{"formula": "monoclinic BaC2O5", "sg": "C2/c", "xc": "DFT-HSE06", "mean atomic volume [Å³/atom]": 17.5}
{"formula": "rhombohedral Ca2TeBr2", "sg": "R3m", "xc": "HSE06+D3", "calculated minimum direct band gap [eV]": 3.93, "ρ_calc [g/cm3]": 3.94, "decomposition energy (negative if stable) [meV/atom]": 20}
{"formula": "Li3AuCdAlAs3", "sg": "C2221", "case": "wavelength: 780, thickness: 2500, diameter: 30, bias: 5, gap: HSE06, bands: semilocal", "xc": "a photodiode's simulation (drift-diffusion, with HSE06's gap and AMSET on r²SCAN's bands)", "photodiode 3 dB bandwidth [GHz]": 18.08, "QE (λ = 780 nm) [%]": 100, "product of 3 dB bandwidth and QE [GHz]": 18.08, "photodiode saturation current density [A/cm²]": 2287.6}
{"formula": "tetragonal MoTc2Si", "sg": "P4/mmm", "xc": "DFT-PBEsol", "ρ_calc [g/cm3]": 9.68, "decomposition energy (negative if stable) [meV/atom]": 67, "total density of states (TDOS) at E_F [per eV per atom]": 0.65}
{"formula": "monoclinic BaIn4Se7", "sg": "Pc", "case": "temperature: 300", "xc": "DFT-r2SCAN", "κ_L along the highest-κ direction at 300 K (r2SCAN, BTE) [W/m·K]": 0.40, "Tr(κ_L)/3 of the isotopically pure material at 300 K (BTE, r2SCAN functional) [W/m·K]": 0.35, "τ_4ph⁻¹/τ_tot⁻¹ for heat-carrying modes (r2SCAN-BTE, T = 300 K) [%]": 16.4, "phonon mean-free-path at a normalised accumulated thermal conductivity of 0.5 at 300 K (Peierls–Boltzmann equation, r²SCAN) [nm]": 10.6, "aa component of the lattice thermal conductivity tensor at 300 K (BTE with r2SCAN force constants) [W/m·K]": 0.40, "κ_ph(300 K) parallel to b from the Peierls–Boltzmann equation at the r²SCAN level [W/m·K]": 0.32}
{"formula": "BaNd2CuO5", "sg": "Pnma", "case": "temperature: 300", "xc": "Boltzmann equation in the hybrid HSE06", "remark": "without scattering by spins", "κ_l,avg (HSE06, T = 300 K) [W/m·K]": 1.95, "lattice contribution to the thermal conductivity at 300 K, minimized over direction (Boltzmann equation, HSE06 hybrid functional) [W/m·K]": 1.76, "anisotropy factor κ_lat(max)/κ_lat(min) at T = 300 K from the BTE with the HSE06 hybrid functional": 1.28}
{"formula": "Ruddlesden-Popper Sr3Mn2O7", "xc": "DFT-r2SCAN", "remark": "without LO-TO splitting", "highest phonon wavenumber at q = 0 (without LO–TO splitting) [cm⁻¹]": 651}
{"formula": "Sr2Eu(PO4)2", "sg": "R-3m", "xc": "r²SCAN+rVV10", "remark": "the magnetic order is undecided", "magnetic moment per atom [μB per atom]": 0.54}
{"formula": "hexagonal TiF2", "sg": "P63/mmc", "xc": "DFT-HSE06", "calculated minimum direct band gap [eV]": 2.25}
{"formula": "orthorhombic KInSb4", "sg": "Pnma", "case": "temperature: 600, bands: hse06, carriers: electrons, doping: 19", "xc": "perturbation theory (r²SCAN)", "high-frequency dielectric constant ε_∞ used in the AMSET calculation": 11.0}
{"formula": "orthorhombic MgAl2SiN4", "sg": "Pmn21", "xc": "DFT-r2SCAN", "ρ_calc [g/cm3]": 3.21, "decomposition energy (negative if stable) [meV/atom]": 4, "cohesive energy [eV/atom]": 5.59}
{"formula": "(1 1 0) orthorhombic Sr2Fe2O5 surface", "sg": "Pbam", "xc": "DFT-r2SCAN", "ionization energy [eV]": 4.36}